* methylated amorphous SiO2 (a model of SiOCH), with 2.8 Si-CH3 and 1.4 OH per nm², (2,4-dimethylpentadienyl)(ethylcyclopentadienyl)ruthenium adsorbed on a full inhibitor layer of (dimethylamino)trimethylsilane (bound by SiMe3(NMe2) + H* → SiC3H9* + C2H7N; 0.7 per nm²), 1.45 nm² cell: transition-state theory on rev-vdW-DF2//r2SCAN+rVV10 (remark: not checked against measurements; one patch of a glass that a learned potential made; the slab may have a lower form; with estimated vibrations) log10(k$_{des}$/s⁻¹) for molecular desorption at 150 °C 12.8
* rutile TiO2 in P42/mnm, interstitial H next to interstitial H, charge +2, C1 symmetry, local vibrational mode: the 4th highest of 4, a bend or wag of H across its bond to O: r²SCAN (remark: the perfect host has unstable modes in r2SCAN) ¹⁶O → ¹⁸O isotope shift of the harmonic frequency for an O atom 0.98 Å from the defect H atom -1.4 1/cm
* InGaZnO$_4$ quenched into the amorphous state at 3 K ps⁻¹, Ga atom (neighbours O at 1.81, 1.85, 1.87 and 1.87 Å; nearest metal Zn at 2.80 Å; 2.29 Å from the defect) at an O vacancy (charge +2; the missing O was bonded to 2 In, 1 Ga and 1 Zn; nearest metals In at 2.0 Å, Zn at 2.1 Å, Ga at 2.3 Å, In at 2.8 Å and In at 2.8 Å): LAK on r2SCAN geometries (remark: such values missed their lab check; a learned potential made the glass; includes a lasting rearrangement of the glass) ⁷¹Ga quadrupole coupling constant (C_Q) 16.1 MHz, quadrupole asymmetry parameter η 0.47
* the gas-phase reaction Sn(NMe2)2 → Sn(NMe2) + NMe2: a collision-limit estimate on r2SCAN-D4//PBE0-D3(BJ) (remark: not checked against measurements) upper-limit estimate of log10(k$_∞$ / s⁻¹) at T = 200 °C -5.9, upper-limit estimate of log10(k$_∞$ / s⁻¹) at T = 300 °C -1.5, upper-limit estimate of log10(k$_∞$ / s⁻¹) at T = 400 °C 1.6
* non-crystalline Ga-Zn oxide of metal composition Ga:Zn = 2:1, Zn atom (bonded to 4 O; 3.58 Å from the defect) at an O vacancy holding one H (charge -1; as H on metal; the missing O was bonded to 2 Ga and 1 Zn; nearest metals Ga at 1.3 Å, Ga at 2.0 Å, Zn at 2.1 Å, Ga at 3.1 Å and Ga at 3.3 Å): r²SCAN (remark: not checked against measurements; a learned potential made the glass; metals trap two of the electrons, and in HSE06 such forms are almost never as stable as charge +1; without the cell's charged background, about 0.2 eV higher per unit of positive charge; with the core hole its sign may differ) Zn 1s binding energy shift without final-state effects, relative to the Zn average in the defect-free film -0.32 eV, initial-state chemical shift of the Zn 1s XPS binding energy from the same atom's defect-free value 0.17 eV
* mono-H-terminated Si(100)-(2×1) (one H bonded to each dimer atom), etch step (*Si)2(*SiH)Si(OH) + H2O(g) + H2O(g) → (*Si)2Si(OH)2 + *SiH2 + H2O(g) (H2O breaking the Si-Si dimer bond, with a second H2O as the proton's relay), surface unit cell of 1.18 nm²: RPBE//r2SCAN+rVV10 (remark: not checked against measurements) co-adsorption energy of both molecules before reaction (negative if bound) -0.36 eV, ΔE$_{rxn}$ (separated reactants → separated products) -0.38 eV, ΔE$_{rxn}$ (separated reactants → adsorbed products, before desorption) -0.35 eV, product desorption energy -0.03 eV
* bare alpha-Al$_2$O$_3$(0001), reaction Al(CF3COO)2* + CF3COOH(g) → Al(CF3COO)3* + H* (on O) at a top Al atom (originally bonded to 3 O), surface unit cell of 1.37 nm²: RPBE//r2SCAN+rVV10 (remark: not checked against measurements; a state may be metastable) reaction energy for uptake of the ligand -0.92 eV
* HCl-treated amorphous HfO$_2$ (bare before treatment, 10.0 HCl/nm² adsorbed), surface unit cell of 1.20 nm²: r2SCAN+rVV10 (remark: a rebuilt layer, which a real surface needn't reach; one patch of a glass that a learned potential made) vacuum level shift relative to the unmodified surface, referenced to the electrostatic potential deep in the slab 0.89 eV
* gaseous sulfur tetrafluoride (SF4), S atom (bonded to 4 F), isolated, in vacuum: r2SCAN+rVV10 minimum S–F bond length 1.56 Å, distance from S to its farthest bonded F neighbor 1.66 Å
* bare Ru(0001), reaction HfCp(NMe2)3 → C11H22HfN3* + H* (by C-H scission; HfCp(NMe2)3 = (cyclopentadienyl)tris(dimethylamido)hafnium) at a full inhibitor layer of pivalic acid (bound by tBuCOOH → C5H9O2* + ½ H2; 3.8 per nm²), 1.57 nm² cell, gas at 10 Pa: transition-state theory on optB88-vdW//r2SCAN+rVV10 (remark: not checked against measurements; a product has no bond to the surface, and might desorb; with estimated vibrations) log10(k$_{rev}$/s⁻¹) at 250 °C 0.4
* the reaction Ni(iPr-dad)* → Ni* + iPr-dad* on Al/Ni-terminated NiAl(110), iPr-dad: 1,4-diisopropyl-1,4-diazabutadiene: r2SCAN+rVV10//rev-vdW-DF2 (remark: the same calculation in rev-vdW-DF2 missed its lab check; only an estimate, as no saddle converged) activation barrier relative to the adsorbed reactant 0.40 eV
* pristine Cu(111), C atom (bonded to 3 H and C; one of 2 alike) of intact adsorbed iPrOH, adsorbate coverage of 1.14 per nm²: RPBE ΔSCF on r2SCAN+rVV10 geometries (remark: the hole is probably overscreened in this small cell) C 1s core-level binding energy relative to E$_F$ (calibrated against one experimental peak) 284.93 eV
* CHCHC(O)CHCHCCH* → CHCHC(O)CHCHC* + CH* on Mo(110): rev-vdW-DF2 (remark: this method missed its lab check) activation barrier relative to the adsorbed reactant 0.70 eV
* amorphous In-Ga-Zn-O (In:Ga:Zn = 10:1:1), In atom (bonded to 6 O at 2.11 to 2.32 Å), melt-quench model no. 2, without defects: r²SCAN (remark: such values missed their lab check, which had only other elements; a learned potential made the glass; the sign means little, as η is near 1) nuclear quadrupole interaction constant C_Q(¹¹⁵In) -153 MHz, quadrupole asymmetry parameter η 0.98
* non-crystalline Ga$_2$O$_3$, O atom (neighbours Ga at 1.87 Å (which has 4 O), Ga at 1.90 Å (4 O), Ga at 2.13 Å (4 O); 2.45 Å from the defect) at an O vacancy (charge +1; the missing O was bonded to 3 Ga; nearest metals Ga at 1.8 Å, Ga at 1.9 Å, Ga at 2.6 Å, Ga at 3.1 Å and Ga at 3.5 Å): r²SCAN (remark: a learned potential made the glass; this form is never the stable one in HSE06) s-like net spin within the atom's PAW radius 0.012 electrons, p spin population ρ$_p$ inside the atom's PAW sphere 0.048 electrons
* reaction Ti(CH3CH(CH3)O)2N* + H* → Ti(CH3CH(CH3)O)N* + CH3CH(CH3)OH* on N/Ti-terminated TiN(100): optB88-vdW//rev-vdW-DF2 (remark: the same calculation in rev-vdW-DF2 missed its lab check; the saddle is only one stage's, and another may be higher; DFT didn't follow the whole path) E$_a$ relative to separately adsorbed reactants 1.94 eV
* cleavage of the Ge–H bond in the germanium cluster model GeH$_2$(GeH$_3$)–H by HF in aqueous solution, 3 extra explicit H2O, [etchant] = 1 M, direct route, no adduct: PBE0-D3(BJ)/SMD//B3LYP-D4 (remark: this method missed its lab check; the change with temperature is unreliable; ωB97M-V's barriers for Ge and SiGe are far above those from measured etch rates) base-10 logarithm of the per-bond Eyring rate in s⁻¹ at 80 °C and an etchant concentration of 1 mol L⁻¹ -9.3
* isolated N⁰–Co⁰ atom pair, lowest-energy electronic solution found, interaction potential in units of the bare nucleus–nucleus Coulomb energy: scalar-relativistic r2SCAN (remark: not checked against measurements) screening function of the repulsive pair potential at 0.125 Å 0.424, screening function of the repulsive pair potential at 0.15 Å 0.369, screening function of the repulsive pair potential at 0.2 Å 0.279, screening function of the repulsive pair potential at 0.25 Å 0.215, screening function of the repulsive pair potential at 0.3 Å 0.170, screening function of the repulsive pair potential at 0.35 Å 0.138
* non-crystalline In-Zn oxide of metal composition In:Zn = 1:3, interstitial H (charge 0; as H on metal; nearest metals Zn at 1.7 Å, Zn at 2.1 Å, Zn at 2.5 Å, Zn at 2.8 Å and Zn at 3.1 Å): HSE06 on r2SCAN geometries (remark: not checked against measurements; a learned potential made the glass; the structure isn't a minimum in HSE06; this form is never the stable one in HSE06) standard deviation of the full EPR spectrum due to In, Ga and H hyperfine splittings 16.6 mT, standard deviation of the full EPR spectrum due to In, Ga and H hyperfine splittings excluding the largest-contributing nucleus 2.6 mT, effective fraction of the ~150-atom cell over which the spin is delocalised (participation ratio) 0.043
* Mo3Si in Pm-3n, free-standing 0.46 nm thick (111) film, 7 atomic layers, both faces Si-terminated: RPBE on rescaled r2SCAN geometries (remark: this method missed its lab check on elements' work functions) electron work function 3.99 eV
* cubic NbC in No. 225, interstitial Co (Co$_{\mathrm{i}}$) diffusion: optB86b-vdW on r2SCAN geometries (remark: not checked against measurements; sensitive to the numerical settings) migration barrier in all three dimensions 2.41 eV, solution energy at the highest saddle point, relative to bulk Co 6.13 eV
* SiBrCl on Si-terminated tetragonal MoSi$_2$(112): optB88-vdW//rev-vdW-DF2 (remark: the same calculation in rev-vdW-DF2 missed its lab check) formation energy w.r.t. HCl(g) + SiH$_4$(g) + HBr(g) + H$_2$(g) -2.40 eV
* Si(CH$_3$)$_3$(OC(CH$_3$)(CHC(CH$_3$)(O))) adsorbed on the Ni(111) surface: r2SCAN+rVV10//rev-vdW-DF2 (remark: the same calculation in rev-vdW-DF2 missed its lab check on binding energies) Gibbs adsorption energy within the harmonic approximation at 200 °C and 10 Pa -0.87 eV, Gibbs adsorption energy within the harmonic approximation at 300 °C and 10 Pa -0.53 eV, Gibbs adsorption energy within the harmonic approximation at 400 °C and 10 Pa -0.19 eV
* thermal ALD cycle IrCl(CO)$_3$ / purge / H$_2$O$_2$ / purge for Ir on Ir(111), doses: 10 Pa for 2 s then 100 Pa for 10 s, with 5 s purges: a mean-field microkinetic model on optB88-vdW//rev-vdW-DF2 (worse than guessing on published processes) (remark: this model missed its lab check; the model has no sink for the precursor's carbon, so any that stays limits growth; near this end, growth may be false, as it's under a layer whose volatility is assumed) minimum ALD-window substrate temperature (50–400 °C scanned) 200 °C